a-SiO2 (4.1 OH/nm²), N atom (in C16H41HfN4; bonded to H, 2 C and Hf; donating an H bond to O) of reacted Hf(NEt2)4 (turned into C16H41HfN4 (with H from the slab, on O)), surface coverage 0.34 nm⁻²
functional: HSE06 ΔSCF on r²SCAN+rVV10 geometries
remark: not checked against measurements; one small patch, and a learned potential made the glass; the surface is metastable, as it has a lower form; other products may be lower
core-level N 1s binding-energy shift (relative to N bonded to 2 C and Hf in gaseous Hf(NEt2)4): 2.53 eV

the reaction H2* → 2 H* on Mo(321) precovered with 7.2 C per nm², 1.11 nm² cell
functional: harmonic transition-state theory on r²SCAN+rVV10//rev-vdW-DF2
remark: the same calculation in rev-vdW-DF2 missed its lab check on clean surfaces' barriers; the surface itself rearranges
log10 of the rate constant of the forward reaction in s⁻¹ at 200 °C: 13.0
log10 of the rate constant of the forward reaction in s⁻¹ at 300 °C: 13.0
log10 of the rate constant of the forward reaction in s⁻¹ at 400 °C: 13.0
300 °C reverse rate constant per site at unit coverages, log10(k/s⁻¹): 5.3
log10 of the reactive uptake coefficient at 300 °C, excluding site blocking by the layer: 0.0

hexafluorobutadiene adsorbed on hydroxylated monoclinic HfO2(-111), with 2.3 terminal OH, 2.3 bridging OH and 2.3 H2O per nm², molecular adsorption, coverage 0.76 nm⁻²
functional: RPBE-D3//r²SCAN+rVV10
remark: not checked against measurements; at best metastable, as a reacted form is lower in r2SCAN+rVV10
E_ads (negative for stable adsorption): -0.38 eV

the gas-phase dissociation CoOF → CoO + F
functional: CCSD(T)//ωB97X-D3(BJ)
remark: not checked against measurements; some of this molecule's thresholds have a large triples correction
BDE(0 K): 5.07 eV

rock salt Al0.75Sc0.25N with Be on 12.5% of the cation sites and compensating vacancies on 4.17% of the N sites, stress-free, one quasi-random Al30Sc12Be6N46 cell
functional: r²SCAN+rVV10
average AIM (Bader) charge of Al: 2.52 e
average AIM (Bader) charge of Sc: 1.89 e
average AIM (Bader) charge of Be: 1.72 e
average AIM (Bader) charge of N: -2.36 e

reaction of IrH(PF3)4(g) with 9/2 O3(g) to give Ir(s), 4 POF3(g), 9/2 O2(g) and 1/2 H2O(g)
functional: ωB97M-V with measured sublimation enthalpies
remark: this method missed its lab check
enthalpy of reaction at 298 K: -18.94 eV

amorphous Al2O3 with 7.2 OH per nm², S atom (bonded to O of the surface; accepting 2 H bonds from O) of adsorbed atomic S, coverage 0.90 per nm²
functional: PBEsol ΔSCF on r²SCAN+rVV10 geometries
remark: its lab check passed, but had no case like this; one small patch, and a learned potential made the glass; the surface is metastable, as it has a lower form; at best metastable, as a reacted form is lower; less sure, as electrons probably drifted into a level that the hole pulls down
S 2p3/2 BE (vs. E_vac of the adsorbate-free surface, one-point calibration to experiment): 167.51 eV

wurtzite GaN [P63mc], Mn on Ga's site next to interstitial H, charge +1, Cs symmetry, local vibrational mode: the 3rd highest of 4
functional: r2SCAN
remark: may lie within the host's longitudinal optical band
fraction of the mode's kinetic energy localized on the defect's H atom: 0.27
modal KE fraction (N neighbour, 1.02 Å from defect H): 0.18
modal KE fraction (nearby N, higher value of 2): 0.14
squared amplitude of the normalized mass-weighted eigenvector on a nearby N atom (smaller value of 2 such atoms): 0.11
fractional contribution to the mode kinetic energy from a Mn neighbour 1.92 Å away from the H of the defect: 0.05
vibration angle of the defect's H atom with respect to the c-axis: 87 °

rhombohedral GaInZnO4 [R3m, rhombohedral], Au_In, ordered structure, charge state +2, phonon-carrier scattering neglected, defect concentration 1×10²⁰ cm⁻³, directionally averaged
functional: HSE06 (partly with r²SCAN force constants) + T-matrix and Boltzmann transport
remark: the same calculation in r2SCAN missed its lab check on dopants that give free carriers; the defect's scattering is probably a little low; the change in the bonds probably reaches beyond the atoms calculated; the real, disordered material conducts heat much less well
lattice thermal conductivity at 300 K with defect scattering from force-constant changes only: 21.5 W/m·K

wurtzite GaN alloyed with Gd at 16.7% of the cation sites, (0001) film, biaxial strain ε = +2%, one quasi-random cation arrangement in a Ga40Gd8N48 cell
functional: r²SCAN+rVV10
mean Born effective charge of Ga, ⊥ c: 2.72 e
mean Z*_33 of Ga (3 ∥ c): 2.79 e
mean Born effective charge of Gd, ⊥ c: 3.16 e
mean Z*_33 of Gd (3 ∥ c): 3.60 e
mean Born effective charge of N, ⊥ c: -2.79 e
mean Z*_33 of N (3 ∥ c): -2.92 e

β-Si3N4(0001) with 6.0 OH and 6.0 NH per nm², etch step (*N)SiF3 + HF(g) + H2O(g) → *NH + H2O(g) + SiF4(g) (HF breaking the last Si-N back bond, with H2O as the proton's relay; once the site has reacted with 2 HF), 1.50 nm² cell
functional: HSE06-D3(BJ)//r²SCAN+rVV10
remark: r2SCAN+rVV10 missed its lab check on barriers; the surface is metastable, as it has a lower form
forward barrier from the adsorbed state: 1.41 eV
E_TS (relative to separated reactants): 0.23 eV
E_a,rev (from adsorbed products): 1.87 eV

adsorbed CH3CHCHCH2 on Ru(0001)
functional: rev-vdW-DF2
remark: this method missed its lab check
formation energy relative to CH4(g) and H2(g): 2.10 eV